| Crystal | Symmetry | System | Functional | Result |
|---|---|---|---|---|
| tetragonal HfNI | P4/nmm | on the lattice of UNI | rev-vdW-DF2 | mean distance to the nearest neighbour 2.564 Å; mean distance from the Hf site to its 4 nearest neighbours 2.142 Å |
| orthorhombic TaNb<sub>3</sub>Ni<sub>8</sub>Cu<sub>4</sub> | Fmm2 | at 5 GPa | r2SCAN | longest distance from Ni to its first shell of neighbours 2.625 Å; change in volume -2.186 % |
| tetragonal TiRh<sub>4</sub>Al<sub>5</sub> | P4/mmm | -2.25% biaxial strain in the (001) plane | HSE06 | theoretical band gap 0.00 eV |
| triclinic C<sub>16</sub>H<sub>11</sub>ITe | P1 | - | r2SCAN+D3(BJ) | formation energy 0.03 eV/atom |
| rhombohedral Pd<sub>2</sub>S<sub>3</sub> | R-3m | at 4.5 GPa | PBEsol+DMFT | theoretical band gap 0.00 eV |
| monoclinic Y<sub>5</sub>Pb<sub>2</sub>O<sub>12</sub> | C2/m | - | PBEsol | formation energy -2.64 eV/atom |
| Co5Al | P-62m | at 8 GPa | PBEsol | volume 10.3 Å³/atom |
| triclinic Cu<sub>4</sub>P<sub>3</sub>S<sub>4</sub> | P-1 | - | PBEsol | formation energy -0.23 eV/atom |
| CdI2-type SiS<sub>2</sub> | - | - | LDA | energy relative to the P6322 structure -286.0 meV/atom |
| tetragonal CaH<sub>2</sub> | P4<sub>2</sub>/mnm | - | r2SCAN+D3(BJ) | onset of strong absorption (10 per μm) 4.312 eV; reflectance at 589 nm 9.111 %; refractive index at 589 nm 1.865; extinction coefficient at 589 nm 0.000; refractive index at 193 nm 1.801; extinction coefficient at 193 nm 0.472 |
| cubic LiLuRhSb | F-43m | - | PBEsol | formation energy -0.84 eV/atom |
| rhombohedral LaCuO<sub>3</sub> | - | - | BEEF-vdW | reflectance at 589 nm 44.00 %; refractive index at 589 nm 1.318; extinction coefficient at 589 nm 2.010; refractive index at 193 nm 2.353; extinction coefficient at 193 nm 0.414 |